{"compound": "BaMg3O4", "space_group": "Pm-3m", "method": "TASK", "remark": "doubtful", "hole conductivity effective mass (directional harmonic mean) [m0]": 0.616}
{"compound": "InBi2AsTa4O16", "space_group": "P1", "method": "WC", "hole conductivity effective mass (directional harmonic mean) [m0]": 3.394}